First-principles data

Q: What does HSE06 give for PbBi2MgO8 [P2, monoclinic]?
A: The calculated band-gap energy is 1.11 eV.

Q: What does r2SCAN+rVV10 give for CBi [C2/m, monoclinic]?
A: The ρ is 7.97 g/cm3, the energy relative to competing phases is 36 meV per atom, the cohesive energy (E_coh) is 5.09 eV per atom and the DOS(E_F) is 0.11 per eV per atom.

Task: estimate the HSE06 result for Na7LiCa8As8 [F-43m, cubic].
Answer: net magnetic moment μ 0.00 μB/atom

Task: estimate the r²SCAN result for Y2AlO4 [I4/mmm, tetragonal].
Answer: net magnetic moment μ 0.00 μB/atom

Task: estimate the r²SCAN result for Na9Li4Fe3Zr3Ti5O27 [P3, trigonal].
Answer: mean atomic volume 11.0 Å3/atom

Q: What does HSE06 give for Mn4SnTe2 [I4/mmm, tetragonal]?
A: The calculated band-gap energy is 1.17 eV.

Task: estimate the r²SCAN result for Hf3PtC2 [P63/mmc, hexagonal].
Answer: shear elastic modulus 112 GPa and Young's modulus E 286 GPa

Q: What does r2SCAN+rVV10 give for Bi4TeS5 [Pmn21, orthorhombic]?
A: The ρ is 6.96 g/cm3, the energy relative to competing phases is 38 meV per atom and the cohesive energy (E_coh) is 3.19 eV per atom.